Computed values

sulfur interstitial in the subsurface region of CoSi₂(111) (Si-terminated), 2.0 S/nm², most stable site at depth ≤ 2.58 Å; rev-vdW-DF2 (remark: this method missed its lab check on pure metals; the thin clean slab is slightly more stable with its upper planes slid; metastable, as a structure with a displaced host atom lies over 1 eV lower); absorption energy (S taken from gaseous H2S minus H2, negative if exothermic) 3.15 eV; energy relative to S on the surface 4.29 eV
the reaction CH2CCCHCHCHCC* → CH2CCCHCHCH* + C2* on Al/Ir-terminated IrAl(110); optB88-vdW//rev-vdW-DF2 (remark: the same calculation in rev-vdW-DF2 missed its lab check); activation barrier from the adsorbed reactant 1.25 eV
a-InGaO (In:Ga = 2:1), Ga atom (bonded to 5 O at 1.83 to 2.03 Å), pristine structure from quench run 1; r²SCAN with semicore states (remark: such values missed their lab check; a learned potential made the glass); quadrupole coupling C_Q of ⁷¹Ga 7.1 MHz
gas-phase proton-transfer reaction ScCl₃ + CH₃OH → Sc(CH₃O)Cl₂ + HCl; PW6B95-D3(BJ)//ωB97X-D3(BJ) (remark: the same calculation in ωB97M-V missed its lab check on transition metals' reaction enthalpies); reaction enthalpy at 298 K 10.8 kJ/mol
deprotonation of C₂H₆NO₂⁺ to C₂H₅NO₂ and H⁺ in aqueous solution, ligand, in any protonation state: glycinate; ωB97M-V/SMD//B3LYP-D4 with 12 explicit outer waters plus a DLPNO-CCSD(T) correction found without them (remark: the method's mean absolute error on like measurements is 1.0 log units; a structure keeps a stray imaginary mode); pKa at 25 °C 1.9
an isolated pair of neutral Ca and Co atoms, lowest electronic state found, head-on collision, by centre-of-mass energy; scalar-relativistic LDA (remark: not checked against measurements); distance of closest approach (at 1 eV) 1.458 Å; distance of closest approach (at 3 eV) 1.396 Å; distance of closest approach (at 10 eV) 1.272 Å; distance of closest approach (at 30 eV) 1.107 Å; distance of closest approach (at 100 eV) 0.885 Å; distance of closest approach (at 300 eV) 0.690 Å
bare (110) face of tungsten, (cyclopentadienyl)tris(dimethylamido)hafnium adsorbed on a full inhibitor layer of benzenethiol (bound by PhSH → C6H5* + S* + ½ H2; 2.0 per nm²), less one molecule per cell,, simulation cell cross-section 1.48 nm²; transition-state theory on rev-vdW-DF2//r²SCAN+rVV10 (remark: not checked against measurements; with estimated vibrations); Arrhenius activation energy of molecular desorption (250 °C) 1.51 eV; log10 of the rate constant of molecular desorption in s⁻¹ (150 °C) 6.0; log10 of the rate constant of molecular desorption in s⁻¹ (250 °C) 9.5; log10 of the rate constant of molecular desorption in s⁻¹ (350 °C) 11.8
amorphous In-Ga-Zn-O (In:Ga:Zn = 1:3:2), O atom (bonded to 1 In, 1 Ga and 2 Zn; 2.63 Å from the defect) at interstitial H (charge -1; as H on metal; nearest metals Zn at 1.7 Å, Zn at 1.7 Å, Zn at 2.4 Å, Zn at 3.1 Å and In at 3.1 Å); HSE06 on r²SCAN geometries (remark: such values missed their lab check; a learned potential made the glass; usually not the lowest form at this charge); quadrupole coupling C_Q of ¹⁷O 1.56 MHz
Hf₀.₅Zr₀.₅O₂:Mg (Pca2₁, 3.12% cation-site substitution, 1.56% of O sites vacant for charge balance), Zr₁₆Hf₁₅MgO₆₃ SQS (one configuration), (001) film strained biaxially by -2%, collective polarization reversal, anions crossing the cation planes, Pbcm-mediated; r²SCAN+rVV10 (remark: this method missed its lab check; real films switch at far lower fields); intrinsic coercive field from the path's steepest slope (forward) 17.5 MV/cm; intrinsic coercive field from the path's steepest slope (backward) 17.6 MV/cm
an isolated pair of neutral Cr and Hf atoms, lowest electronic state found, relative to the separate atoms; scalar-relativistic ωB97M-V (remark: not checked against measurements; lacks spin-orbit coupling, which matters here); interaction energy (1 Å apart) 120.7 eV; interaction energy (1.1 Å apart) 71.84 eV; interaction energy (1.2 Å apart) 42.72 eV; interaction energy (1.3 Å apart) 25.13 eV; interaction energy (1.4 Å apart) 14.70 eV; interaction energy (1.5 Å apart) 8.291 eV
gas-phase reaction HiPr-amd → CH3CH(CH3)NHC(CH3)NCHCH3 + CH3, HiPr-amd: N,N'-diisopropylacetamidine; ωB97M-V//PBE0-D3(BJ) in PySCF (remark: not checked against measurements); reaction enthalpy at 298 K 316.0 kJ/mol
Mo3 adsorbed on NH₂-terminated α-cristobalite SiO₂(101) with 4.9 groups per nm², energetically preferred flat adsorption geometry; r²SCAN+rVV10 (remark: may include a change of the surface itself; the surface is metastable, as it has a lower form); shortest Mo-Mo distance within the cluster 2.20 Å; shortest distance to a surface N atom 2.39 Å; net Bader charge on the cluster 0.11 e; net Hirshfeld spin moment on the cluster 1.6 μB; adhesion energy against the free cluster frozen in this shape (positive if bound) 2.18 eV
overall reaction Ni(PF₃)₄ (g) + SiH₄ (g) → NiSi (s) + 4PF₃ (g) + 2H₂ (g); r²SCAN+rVV10//rev-vdW-DF2 (remark: this method missed its lab check, putting depositions too far uphill); electronic reaction energy 1.50 eV; reaction free energy with each gas at 1 bar (200 °C) -1.52 eV; reaction free energy with each gas at 1 bar (300 °C) -2.09 eV; reaction free energy with each gas at 1 bar (400 °C) -2.64 eV
the gas-phase reaction SnCl3(OiPr) → SnHCl3 + Me2CO; ωB97M(2)//PBE0-D3(BJ) (remark: not checked against measurements); activation enthalpy at 298 K (one step) 190.2 kJ/mol
wurtzite gallium(III) nitride, B_{Ga}–V_{Ga}, charge -1, spin 1, about C1 symmetry, nucleus: N with 1 B at 1.60 Å and 2 Ga at 1.99 to 2.00 Å, with the most spin; DFT-HSE06; principal ¹⁴N hyperfine value (smallest in size) -1.04 MHz; principal ¹⁴N hyperfine value (middle in size) -1.67 MHz; principal ¹⁴N hyperfine value (largest in size) 57.8 MHz; core-polarization part of the isotropic ¹⁴N hyperfine coupling -20.2 MHz
reaction of Si(OH)₃(OHf(OH)₃) with HCl in water to yield Si(OH)₄ and HfCl(OH)₃, 1 M undissociated species in pure water, implicit solvent only; ωB97M-V/C-PCM//B3LYP-D4 (remark: checked against only a few measurements); Gibbs energy of reaction at 25 °C -25.7 kJ/mol
m-hafnia, point defect Nᵢ, total magnetization (μB): 0 for q = +3, 1 for q = +2; DD-r²SCAN + one-dimensional multiphonon theory with HSE06 coupling (remark: the host also self-traps holes; the repulsion is overstated; such values missed their lab check badly, and real capture can be far faster); direct multiphonon capture cross-section at 300 K (hole capture at charge +2) 1.5e-20 cm²
N + Cr system (two neutral atoms in free space), most stable electronic state found within the spin-unrestricted approach; scalar-relativistic LDA (remark: unlike r2SCAN's); net number of unpaired spins (0.6 Å apart) 1
bare (111) face of copper, triethylaluminium adsorbed, 0.88 nm² supercell, gas pressure 10 Pa; transition-state theory on r²SCAN+rVV10 (remark: crowded by its periodic images); log10 of the equilibrium fractional coverage by the intact molecule, ignoring reactions (250 °C) -0.6
H interstitial near where pseudomorphic Al₀.₂₅Ga₀.₇₅N meets the (0001) face of GaN, 2.5 Å inside GaN from interface 2, where its N face (000-1) meets Al₀.₂₅Ga₀.₇₅N, charge +1 geometry bonded to 1 N, charge -1 geometry bonded to 3 Ga; DFT-HSE06 (remark: one site in one model; a metastable level; this method missed its lab check); transition level above valence band of GaN (0/-1) 2.01 eV; transition level below conduction band of GaN (0/-1) 1.20 eV; transition level above valence band of Al0.25Ga0.75N (0/-1) 2.19 eV; transition level below conduction band of Al0.25Ga0.75N (0/-1) 1.52 eV
CH₃C(O)₂CHC(CH₂)O + O → CH₃C(O)₂CHC(CH)O + OH reaction with all species adsorbed on Mo(110); r²SCAN+rVV10//rev-vdW-DF2 (remark: the same calculation in rev-vdW-DF2 missed its lab check); activation barrier from the separately adsorbed reactants 1.58 eV
reaction AlH(dmap)* → Al(dmap)* + H* on Al-terminated θ-CuAl2(001), dmap: 1-dimethylamino-2-propoxide; rev-vdW-DF2 (remark: the saddle has no imaginary mode on a rigid slab; the surface itself rearranges); Al-H distance in the transition state (breaking bond) 3.08 Å; zero-point correction to the forward barrier -0.04 eV
wurtzite ZnO (P63mc), S on O's site next to S on O's site, charge +2, atom: Zn with 2 O at 1.85 to 1.86 Å, 2 S at 2.38 Å and 1 Zn at 2.64 Å, 2.4 Å from the defect; HSE06 ΔSCF on r²SCAN geometries (remark: such values missed their lab check, which had only other elements); core-level Zn 2p binding-energy shift (relative to the perfect crystal) 1.99 eV
β-Si₃N₄(0001) with 6.0 × 10¹⁴ cm⁻² OH and 6.0 × 10¹⁴ cm⁻² NH, reaction O-H* + HfCp2Cl2 → O-Hf(C5H5)2Cl* + HCl (HfCp2Cl2 = dichlorobis(cyclopentadienyl)hafnium), 1.50 nm² supercell, gas pressure 10 Pa; transition-state theory on rev-vdW-DF2//r²SCAN+rVV10 (remark: this method missed its lab check on sticking probabilities; the saddle may be that of another motion; the slab has a lower form); log10 of the net rate per site in s⁻¹, ignoring competing reactions (150 °C) -3.9; log10 of the net rate per site in s⁻¹, ignoring competing reactions (250 °C) -3.3; log10 of the net rate per site in s⁻¹, ignoring competing reactions (350 °C) -3.0; log10 of the net rate per site in s⁻¹, ignoring competing reactions (450 °C) -2.7
amorphous InGaZnO4 of low density (5.53 g/cm³), O atom (bonded to 2 In and 1 Zn; 2.47 Å from the defect) at an O vacancy holding one H (charge -1; as H on metal; the missing O was bonded to 3 In and 1 Zn; nearest metals In at 1.7 Å, Zn at 2.0 Å, In at 2.5 Å, In at 2.7 Å and In at 2.8 Å); LAK on r²SCAN geometries (remark: such values missed their lab check; a learned potential made the glass; it may ionize in a larger cell; metals trap two of the electrons, and in HSE06 such forms are almost never as stable as charge +1); quadrupole coupling C_Q of ¹⁷O 3.49 MHz
otherwise Cl-covered Si(001)-2×1, reaction Si2H6(g) → Si2H5* + H* (dissociative adsorption) at the two atoms of one dimer (bare Si and bare Si), 2.36 nm² cell; r²SCAN+rVV10; Si-Si distance at the transition state (a bond that the reaction forms) 2.92 Å; H-Si distance at the transition state (a bond that the reaction forms) 1.59 Å; Si-H distance at the transition state (a bond that the reaction breaks) 1.75 Å; lower bound on the transition state's imaginary frequency 129 cm-1
NH2 adsorbed on Ru(0001) precovered with 1.9 acac per nm², 1.59 nm² cell, acac: acetylacetonate; rev-vdW-DF2 (remark: this method missed its lab check on clean surfaces); formation energy (against NH3(g) and H2(g)) -0.73 eV
the reaction CHOH* → COH* + H* on Ni(111); rev-vdW-DF2 (remark: this method missed its lab check); activation barrier from the adsorbed reactant 0.09 eV
Mo at the Σ11 (113)[1-10] symmetric tilt grain boundary in fcc Ir, substituting for Ir, 2.72 solute atoms per nm²; r²SCAN + Landauer transport (remark: this method missed its lab check on pure metals' clean boundaries; the solute hardly binds there; the solute's site lies off the boundary plane; may not be converged); specific resistance added to the clean boundary's 0.117 fΩ m²; specific resistance 0.401 fΩ m²; mean electron reflection probability 45.0 %; Landauer conductance per area 1.121 ×10¹⁵ S/m²
a-InGaO (In:Ga = 3:1), O atom (neighbours Ga at 1.86 Å (which has 4 O), Ga at 1.88 Å (4 O), In at 2.43 Å (6 O)), undefected host, quenched structure no. 2, broadening width 1 eV, energies corrected to reproduce the experimental peak in ZnO; r²SCAN with a full core hole (remark: not checked against measurements; a learned potential made the glass); peak cross-section of the O K-edge absorption (1st of 2 peaks) 1.14 Mb; peak cross-section of the O K-edge absorption (2nd of 2 peaks) 0.65 Mb
Al substituting for one Rh atom at a depth of 2.2 Å in Rh(111); rev-vdW-DF2 (remark: this method missed its lab check on pure metals); substitution energy (Al taken from solid Al, Rh returned to solid Rh) -2.07 eV; segregation energy (from the like site 4.3 Å deep, negative if this site is favored) -0.41 eV
Mo + Bi system (two neutral atoms in free space), lowest electronic state found, relative to the separated-atom limit; scalar-relativistic CCSD(T) (remark: not checked against measurements; lacks spin-orbit coupling, which matters here); interaction energy (2 Å apart) 3.181 eV; interaction energy (2.2 Å apart) -0.149 eV; interaction energy (2.4 Å apart) -1.338 eV